{"compound": "Ge(C6H5O7)(OH)2(H2O)⁻ (aq)", "system": "octahedral, singlet, ligand bound by 1 alcohol O and 2 carboxyl O, protonated at carboxyl O; ligand, in any protonation state: citrate", "method": "ωB97M-V/SMD//B3LYP-D4 with no outer waters", "Wiberg bond order from Ge to the ligand's alcohol O": 0.55, "lowest Ge–O(carboxyl) Wiberg bond index": 0.45, "largest germanium–carboxyl oxygen Wiberg bond order": 0.48, "WBI_min(Ge–OH)": 0.68, "maximum Ge–OH Wiberg bond index": 0.69, "Ge–O(H2O) WBI": 0.30}